Compound & Space group & Theory & Remark & Result & measured \\
\hline
orthorhombic Ti$_{2}$Pt$_{2}$GeSi & No. 31 & PBEsol & doubtful: the average over energy may be far from the value at the Fermi level itself, and can even change the other way & near-Fermi-level density of states (DOS, window half-width ≈ 0.4 eV) 0.443 states/eV per atom & - \\
Cu2Sb-type MnAlGe & P4/nmm & revTPSS & - & near-Fermi-level density of states (DOS, window half-width ≈ 0.4 eV) 0.458 states/eV per atom; spin polarization ratio near the Fermi energy -24.84 %; largest local spin magnetic moment μ$_{spin}$ 1.875 Bohr magnetons & ordered moment 1.7 μB (Cu2Sb type, for Mn, M(I) site) \\